DFT results

Within r2SCAN with HSE06 band edges, Pd on Al's site in luzonite Ga3AlAs4 (P-43m) (an ordered alloy, with the pure elements as reservoirs) (remark: not checked against measurements) is found to have a defect formation energy with E_F halfway between the VBM and CBM of 2.37 eV and an equilibrium charge state for a mid-gap Fermi level of -1 e.
A Ta interstitial defect in ordered Mg0.125Zn0.875Se (F-43m) (an ordered alloy, with the pure elements as reservoirs) was studied in r2SCAN with HSE06 band edges (remark: a lower state may be missing; not checked against measurements), where its defect formation energy with E_F halfway between the VBM and CBM equals 3.45 eV and its equilibrium charge state for a mid-gap Fermi level equals 2 e.
Within HSE06, K replacing Zn in O4SnZn2 (P4122) (on the 4c site with 4 O neighbours at a mean 1.99 Å, with the pure elements as reservoirs) (remark: a lower state may be missing; not checked against measurements) is found to have a defect formation energy with E_F halfway between the VBM and CBM of 2.56 eV, an equilibrium charge state for a mid-gap Fermi level of -1 e, a formation energy in the +1 charge state with the Fermi level at the valence band maximum of 2.98 eV, a formation energy in the 0 charge state with the Fermi level at the valence band maximum of 3.54 eV and a formation energy in the -1 charge state with the Fermi level at the valence band maximum of 4.21 eV.
Within r2SCAN+rVV10 with HSE06 band edges, P on Sb's site in BiSbTe3 (P2/m) (an ordered alloy, with the pure elements as reservoirs) (remark: an unsure finite-size correction; not checked against measurements) is found to have a defect formation energy with E_F halfway between the VBM and CBM of 1.00 eV and an equilibrium charge state for a mid-gap Fermi level of 0.00 e.
Te replacing P in ordered Ga0.75Al0.25P (P-43m) (an ordered alloy, with the pure elements as reservoirs) was studied in HSE06 (remark: not checked against measurements), where its defect formation energy with E_F halfway between the VBM and CBM equals 0.81 eV, its equilibrium charge state for a mid-gap Fermi level equals 1 e and its formation energy in the +1 charge state with the Fermi level at the valence band maximum equals -0.34 eV.
Within r2SCAN with HSE06 band edges, Mo replacing In in ordered In0.5Al0.5P (P-4m2) (with the pure elements as reservoirs) (remark: not checked against measurements) is found to have a defect formation energy with E_F halfway between the VBM and CBM of 2.11 eV and an equilibrium charge state for a mid-gap Fermi level of 1 e.
Within HSE06, Nb replacing Pb in rocksalt PbSe (with the pure elements as reservoirs) (remark: a hybrid suits this metal reservoir poorly; not checked against measurements) is found to have a defect formation energy with E_F halfway between the VBM and CBM of 0.02 eV, an equilibrium charge state for a mid-gap Fermi level of 2 e, a formation energy in the +3 charge state with the Fermi level at the valence band maximum of -1.04 eV, a formation energy in the +2 charge state with the Fermi level at the valence band maximum of -0.70 eV and a formation energy in the +1 charge state with the Fermi level at the valence band maximum of -0.17 eV.
A P interstitial defect in rhombohedral Bi2Te3 (R-3m) (with the pure elements as reservoirs) was studied in HSE06 (remark: a lower state may be missing; not checked against measurements), where its defect formation energy with E_F halfway between the VBM and CBM equals 1.94 eV, its equilibrium charge state for a mid-gap Fermi level equals 3 e, its formation energy in the +3 charge state with the Fermi level at the valence band maximum equals 0.65 eV and its formation energy in the -1 charge state with the Fermi level at the valence band maximum equals 2.63 eV.
Within HSE06, Mn on In's site in wurtzite InN (P63mc) (with the pure elements as reservoirs) (remark: an unsure finite-size correction; a hybrid suits this metal reservoir poorly; not checked against measurements) is found to have a defect formation energy with E_F halfway between the VBM and CBM of -0.46 eV, an equilibrium charge state for a mid-gap Fermi level of 2 e, a formation energy in the +2 charge state with the Fermi level at the valence band maximum of -1.14 eV, a formation energy in the +1 charge state with the Fermi level at the valence band maximum of -0.64 eV and a formation energy in the 0 charge state with the Fermi level at the valence band maximum of -0.02 eV.
Cd replacing Dy in C-type Dy2O3 (on the 8a site with 6 O neighbours at a mean 2.28 Å, with the pure elements as reservoirs) was studied in r2SCAN with HSE06 band edges (remark: the guest's 4f shell is frozen; not checked against measurements), where its defect formation energy with E_F halfway between the VBM and CBM equals 6.69 eV and its equilibrium charge state for a mid-gap Fermi level equals -1 e.
Within r2SCAN+rVV10 with HSE06 band edges, a Mo interstitial defect in CdTe (with the pure elements as reservoirs) (remark: a lower state may be missing; not checked against measurements) is found to have a defect formation energy with E_F halfway between the VBM and CBM of 3.33 eV and an equilibrium charge state for a mid-gap Fermi level of 1 e.
Re replacing Al in CuAu-I Ga0.5Al0.5As (an ordered alloy, with the pure elements as reservoirs) was studied in r2SCAN with HSE06 band edges (remark: not checked against measurements), where its defect formation energy with E_F halfway between the VBM and CBM equals 3.62 eV and its equilibrium charge state for a mid-gap Fermi level equals 0.00 e.
A Pd interstitial defect in Al2MgO4 spinel (with the pure elements as reservoirs) was studied in HSE06 (remark: a lower state may be missing; a hybrid suits this metal reservoir poorly; not checked against measurements), where its defect formation energy with E_F halfway between the VBM and CBM equals 6.83 eV, its equilibrium charge state for a mid-gap Fermi level equals 1 e, its formation energy in the +3 charge state with the Fermi level at the valence band maximum equals -1.32 eV, its formation energy in the +2 charge state with the Fermi level at the valence band maximum equals 0.43 eV, its formation energy in the +1 charge state with the Fermi level at the valence band maximum equals 3.24 eV and its formation energy in the 0 charge state with the Fermi level at the valence band maximum equals 7.29 eV.
Be on Ge's site in rutile GeO2 (P42/mnm) (with the pure elements as reservoirs) was studied in HSE06 (remark: not checked against measurements), where its defect formation energy with E_F halfway between the VBM and CBM equals 1.62 eV, its equilibrium charge state for a mid-gap Fermi level equals -2 e, its formation energy in the 0 charge state with the Fermi level at the valence band maximum equals 3.62 eV, its formation energy in the -1 charge state with the Fermi level at the valence band maximum equals 4.42 eV and its formation energy in the -2 charge state with the Fermi level at the valence band maximum equals 5.40 eV.
Ir on Y's site in rhombohedral YOF (R-3m) (in the growth that favours it most, with chemical potentials relative to the elements of 0 eV for Ir and -7.77 eV for Y) was studied in r2SCAN with HSE06 band edges (remark: not checked against measurements), where its defect formation energy with E_F halfway between the VBM and CBM equals 3.09 eV.
Ba replacing As in As2Se3 (C2/m) (on the 4i site with 6 Se neighbours at a mean 2.68 Å, with the pure elements as reservoirs) was studied in rev-vdW-DF2 with HSE06 band edges (remark: not converged with the cell's size; not checked against measurements), where its defect formation energy with E_F halfway between the VBM and CBM equals -2.68 eV and its equilibrium charge state for a mid-gap Fermi level equals -1 e.